At the PBEsol level, migration of the Sn_Mg–v_Mg pair in periclase (magnesium oxide) (path: the lowest for long-range travel, charge 0) (remark: not checked against measurements) shows a migration barrier of 2.86 eV, a migration volume (positive if pressure raises the barrier) of 2.0 Å³, a slope of the migration barrier with tensile biaxial strain in the (001) plane (minimum over orientations) of -141 meV/%, a slope of the migration barrier with tensile biaxial strain in the (001) plane (maximum over orientations) of 30 meV/%, a slope of the migration barrier with tensile strain under uniaxial stress along [110] (minimum over orientations) of -179 meV/% and a slope of the migration barrier with tensile strain under uniaxial stress along [110] (maximum over orientations) of 46 meV/%.
According to r2SCAN on HSE06 geometries, hydrogen in an interstitial position paired with hydrogen in an interstitial position in sapphire (alumina) (charge +1, spin 1/2, about C1 symmetry, nucleus: O with 4 Al at 1.88 to 2.01 Å and 1 H at 1.93 Å, 1.93 Å from the atom with the most spin) (remark: this charge is never the stable one; in a test radical the isotropic part was over 25% off the all-electron value) has an isotropic ¹⁷O hyperfine coupling a of -38.8 MHz and an axial ¹⁷O hyperfine coupling b (A∥ = a + 2b) of -11.7 MHz.
According to harmonic transition-state theory on r2SCAN+rVV10//rev-vdW-DF2, the bond scission of adsorbed CH₃NH₂ that gives CH₃NH* and H* on ruthenium (101̄1) (remark: the same calculation in rev-vdW-DF2 missed its lab check on barriers) has a log10 of the forward rate constant in s⁻¹ (200 °C) of 4.9, a log10 of the forward rate constant in s⁻¹ (300 °C) of 6.3, a log10 of the forward rate constant in s⁻¹ (400 °C) of 7.2, a log10 of the backward rate constant in s⁻¹ (300 °C, per site at unit coverages) of 1.0 and a log10 of the reaction probability per collision from the gas (300 °C) of 0.0.
At the r2SCAN+rVV10 level, the Ruddlesden-Popper phase Sr₃Hf₂O₇ (stress-free) (remark: not checked against measurements) shows an energy relative to 2 perovskite SrHfO3 + 1 rock-salt SrO of 109.9 meV per formula unit.
At the ωB97X-D3(BJ) level, gaseous Ir(EtCp)(CO) (name: carbonyl(ethylcyclopentadienyl)iridium) (remark: a ground state's spin is unsure) shows a shortest Ir-C distance (center to ligand) of 1.865 Å, a longest Ir-C distance (center to ligand) of 2.267 Å and a C-Ir-EtCp angle of 140 degrees.
According to HSE06 (relaxed in HSE06), the N_O defect in amorphous InGaZnO₄ (at an O site originally bonded to In at 2.06 Å, Zn at 2.16 Å, In at 2.21 Å, In at 2.24 Å, Fermi level at the conduction band minimum, against ½N2 and ½O2) (remark: a learned potential made the glass; not checked against measurements, and a related check on crystals missed; one site in one model; includes a lasting rearrangement of the glass) has a formation energy (charge -1) of 3.70 eV.
According to r2SCAN+rVV10, a Pca2_1 HfO₂ (110) slab in vacuum (8 cation layers) (polar axis c, with 1 × (O replaced by 2 F) on each face per 36 Å² cell) (remark: not checked against measurements) has a spacing between cation layers 1 and 2 (counted from the surface, mean of both faces) of 1.466 Å, a spacing between cation layers 2 and 3 (counted from the surface, mean of both faces) of 2.108 Å, a spacing between cation layers 3 and 4 (counted from the surface, mean of both faces) of 1.547 Å and a spacing between cation layers 4 and 5 (counted from the surface, mean of both faces) of 2.064 Å.
According to ωB97M-V//r2SCAN+rVV10, AsH₃/r-TiO₂(110) (clean) (coverage 0.87 per nm², intact) (remark: not checked against measurements; depends on the slab's thickness) has an adsorption energy (negative if bound) of -0.70 eV.
At the rev-vdW-DF2 level, MgCp2 adsorbed on bare RuAl(110) (coverage 1.00 per nm², reacted: split into MgC5H5 (on Al and Ru) and C5H5 (on Ru), 5 Mg-C bonds opened) (remark: the same calculation in r2SCAN+rVV10 missed its lab check; other products may be lower) shows a reactive adsorption energy from the gas (negative if exothermic) of -2.70 eV.
According to ωB97M-V//ωB97X-D3(BJ), the gas-phase dissociation acnac⁻ → CH3C(O)CHC(CH3)N⁻ + CH3 (parent molecule: the neutral radical of the 4-methylamino-3-penten-2-onato ligand) (remark: not checked against measurements) has a dissociation energy at 0 K of 3.12 eV.
According to PBEsol, (Be, H) co-doped anatase TiO₂ (1 Be_Ti + 2 H_i in 16 f.u.) (lowest arrangement found, stress-free, space group P1) (remark: not checked against measurements) has a lowest zone-center optical phonon (50-atom cell, no LO-TO splitting) of 72 cm-1 and a highest zone-center optical phonon (50-atom cell, no LO-TO splitting) of 3127 cm-1.
According to PBE0-D3(BJ)//ωB97X-D3(BJ), the gas-phase dissociative ionization e⁻ + SnCl2(PMe3) → SnCl(PMe3)⁺ + Cl + 2 e⁻ (remark: not checked against measurements) has a thermochemical threshold energy at 0 K of 9.89 eV.
According to r2SCAN+rVV10, the etch step SF6(g) → 3 F (each on 1 Pt) + SF3 (near the surface, with no covalent bond to it), where the SF3 is held as a cation (SF6 breaking its S-F bond) on pristine Pt(111) surface (1.07 nm² cell) (remark: not checked against measurements; a structure isn't fully relaxed; its electronic state is in doubt) has an activation barrier (from the adsorbed state) of 1.24 eV, a transition-state energy (relative to the separated reactants) of 0.92 eV, a reverse barrier of 1.24 eV and an overall barrier (largest rise from any state to a later one) of 1.24 eV.
According to r2SCAN, an O atom (bonded to 2 Ga and 1 Zn; 3.50 Å from the defect) at an O vacancy (charge +2; the missing O was bonded to 3 Ga; nearest metals Ga at 2.3 Å, Ga at 2.3 Å, Ga at 2.6 Å, Ga at 2.8 Å and Ga at 3.5 Å) in a-GaZnO (Ga:Zn = 5:1) (remark: such values missed their lab check; a learned potential made the glass) has a quadrupole coupling C_Q of ¹⁷O of 5.81 MHz and a field-gradient asymmetry η of 0.13.
At the r2SCAN+rVV10 level, a shorted capacitor of wurtzite Al0.67Sc0.33N (0001) between Ti(0001) electrodes (8 cation planes thick, ordered alloy with zigzag chains of the rarer cation, hcp Ti strained to fit the film, single domain) (remark: not checked against measurements) shows a lower principal strain of the electrode to fit the film (positive if tensile) of -3.7 % and a higher principal strain of the electrode to fit the film (positive if tensile) of -3.2 %.
At the r2SCAN+rVV10 level, an isolated slab with 5 metal-atom layers built from bulk antipolar Pbca ZrO₂ in the (100) orientation (indexed on a 10.1 × 5.3 × 5.1 Å cell, bare) (remark: not checked against measurements; it may have no barrier to the lower form; only metastable) shows a mean bond length of O bound to 2 cations (at the face with the lower vacuum level) of 2.05 Å, a mean Bader charge of O bound to 2 cations (at the face with the lower vacuum level) of -1.27 e, a mean bond length of O bound to 3 cations (at the face with the lower vacuum level) of 2.09 Å, a mean Bader charge of O bound to 3 cations (at the face with the lower vacuum level) of -1.31 e, a mean bond length of O bound to 4 cations (at the face with the lower vacuum level) of 2.26 Å and a mean Bader charge of O bound to 4 cations (at the face with the lower vacuum level) of -1.37 e.